Simulation summary

formula & symmetry & functional & energy of mixing from BaYCuSe3 and BaYLiSe3 in the P21/m structure [meV/atom] \\
\hline
Ba$_{2}$Y$_{2}$LiCuSe$_{6}$ & Pm & hybrid DFT (HSE06) & -3.590 \\